First-principles data

compound; case; method; remark; segregation energy from a substitutional site in bulk Cu (negative if bound) [eV]
Ni-segregated Cu(111)/Ti(0001) coincidence interface; substituting on the most open Cu site, one solute atom per 0.66 nm², matched at 4:3 surface cells, rotated by 30°, Ti strained by -0.6% and -0.6%; r²SCAN; "not checked against measurements; an idealized interface, with no sites tried inside the Ti"; -0.31